When a free-standing (001) slab of antipolar orthorhombic (Pbca) ZrO2 with 6 cation layers (indices based on a 10.1 × 5.3 × 5.1 Å unit cell, bare surfaces) is calculated with PBEsol on r²SCAN+rVV10 geometries (remark: not checked against measurements; it may have no barrier to the lower form; only metastable), the specific surface energy (mean of both faces) is 1.68 J/m², the relative energy ΔE referenced to monoclinic P21/c bulk is 504.6 meV per cation and the absolute vacuum-level difference between the two surfaces is 0.00 eV.